Simulation summary

initially bare amorphous HfO₂ surface at an adsorbed HBr coverage of 5.0 nm⁻², removal of one surface atom as HfBr4(g), cell area 1.20 nm²
functional: HSE06//r²SCAN+rVV10
remark: not checked against measurements; a rebuilt layer, which a real surface needn't reach; an upper bound; one patch of a glass that a learned potential made
removal energy (at the easiest site found, with any ligands taken from the surface): 3.04 eV

substitutional fluorine impurity (F_O) in amorphous Ga₂O₃, charge state +1, F⁻ ion bound to Ga (1.94 Å) and Ga (2.10 Å)
functional: r2SCAN meta-GGA
remark: a learned potential made the glass
highest harmonic wavenumber of the defect's atoms, with the host held: 387 cm-1
Bader charge of that F: -0.80 e

YCoSi₂ (No. 63), r²SCAN meta-GGA geometry, axes labelled b, a, c from longest to shortest
functional: LAK + Boltzmann transport with a constant mean free path
remark: the same calculation in r2SCAN missed its lab check; so anisotropic that a polycrystal's value can lie far from the mean
ordinary weak-field Hall coefficient at 295 K (negative if electron-like) (field along a): 2.50 ×10⁻¹⁰ m³/C
ordinary weak-field Hall coefficient at 295 K (negative if electron-like) (field along b): 0.751 ×10⁻¹⁰ m³/C
ordinary weak-field Hall coefficient at 295 K (negative if electron-like) (field along c): 1.78 ×10⁻¹⁰ m³/C
ordinary weak-field Hall coefficient at 295 K (negative if electron-like) (averaged over directions): 1.68 ×10⁻¹⁰ m³/C

clean Si(001)-2×1, strained by −3.0% in its plane, reaction 2 P (top layer) → P2(g) + a dimer vacancy (desorption of a group V dimer) at the two atoms of one dimer (bare P and bare P), 2.22 nm² cell
functional: HSE06-D3(BJ)//r²SCAN+rVV10
remark: not checked against measurements
reaction energy (to the separated products): 5.05 eV

a 4-layer stack of BN in Ab Ca Ac Cb stacking, sites lettered from the bottom, anions in capitals
functional: rev-vdW-DF2
remark: not checked against measurements
calculated band gap: 4.3 eV

monoclinic (P21/c) ZrO2 with Al on 6.25% of the cation sites and compensating vacancies on 1.56% of the O sites, clamped to the polar phase's (001) plane at +1% biaxial strain, in its own lowest orientation, one quasi-random Zr30Al2O63 cell
functional: r²SCAN+rVV10
remark: not checked against measurements
energy relative to the polar Pca21 film: -28.0 meV per formula unit

H interstitial in amorphous In-Ga-O (In:Ga = 1:5), 180-atom supercell, sample 6
functional: DD-PBE0 + transition-state theory with r²SCAN prefactors
remark: a learned potential made the glass; the activation energy is too high, to judge by measurements
activation energy of the defect's diffusivity (charge +1, 100 to 400 °C): 1.54 eV
log10 of the diffusivity's Arrhenius prefactor in cm²/s (charge +1, 100 to 400 °C): -1.3

gas-phase reaction Ga(iPr)3 + H2O → Ga(iPr)2(OH) + C3H8
functional: PBE0-D3(BJ)
remark: not checked against measurements
reaction enthalpy at 298 K: -91.9 kJ/mol
reaction entropy at 298 K and 1 bar: 25 J/(mol K)

a-SiO₂ with an OH site density of 4.1 sites/nm², isopropanol adsorbed, cell footprint 1.45 nm², gas pressure set to 10 Pa
functional: transition-state theory on optB88-vdW//r²SCAN+rVV10
remark: not checked against measurements; one patch of a glass that a learned potential made; the slab has a lower form
log10 of the equilibrium fractional coverage by the intact molecule, ignoring reactions (250 °C): -2.0

bare Cu(100), ordered monolayer of the thiol C8H18S (R-SH → RS* + ½ H2, R = octyl), 3.94 molecules per nm², 1 per cell
functional: rev-vdW-DF2
remark: without the metal adatoms that real thiolates bind
number of gauche bonds in the tails: 0 per cell
mean number of bonds to the surface: 4 per molecule
mean bond length from the molecule's S to the surface's Cu: 2.39 Å

reaction Ru(tmm)* → Ru(CH2C(CH)CH2)* + H* on Ru(10-11), tmm: trimethylenemethane
functional: harmonic transition-state theory on RPBE//rev-vdW-DF2
log10 of the forward rate constant in s⁻¹ (200 °C): 8.7
log10 of the forward rate constant in s⁻¹ (300 °C): 9.5
log10 of the forward rate constant in s⁻¹ (400 °C): 10.0
log10 of the backward rate constant in s⁻¹ (300 °C, per site at unit coverages): 7.3

the gas-phase reaction WF5(NH2) → WF5 + NH2
functional: ωB97M(2)//PBE0-D3(BJ)
remark: not checked against measurements
bond dissociation enthalpy at 298 K: 336.6 kJ/mol

Σ93 (825)[11-2] symmetric tilt grain boundary in fcc Rh
functional: RPBE
remark: the same calculation in r2SCAN missed its lab check
grain boundary energy: 1.403 J/m²

tungsten on the indium site near the interface of a-Al₂O₃ on a-In₃GaZn₂O₈, a-In₃GaZn₂O₈ side of interface 1, d = 6.5 Å
functional: HSE06 hybrid DFT
remark: one site in one model; shallow levels aren't counted
stable charge across the gap of amorphous In3GaZn2O8: 3 e

(101̄0)-cut slab of B4 (wurtzite, P63mc) ZnO with 6 cationic layers and vacuum on both sides, 2×1 lateral supercell (A = 34 Å²), top and bottom surfaces each carrying 3 H₂O
functional: r²SCAN+rVV10
remark: not checked against measurements
mean bond length in cation layer 1 (counted from the surface, mean of both faces): 1.969 Å
mean bond length in cation layer 2 (counted from the surface, mean of both faces): 1.970 Å
mean bond length in cation layer 3 (counted from the surface, mean of both faces): 1.969 Å

sulfur at the coincidence-lattice interface of rhodium (111) with the titanium-terminated (111) face of TiN, solute on the most open Rh site, one per 1.00 nm², 16:13 cell match, 13.9° rotation, TiN strain -0.4% and -0.4%
functional: r2SCAN meta-GGA
remark: not checked against measurements; an idealized interface, with no sites tried inside the TiN
segregation energy from a substitutional site in bulk Rh (negative if bound): -0.24 eV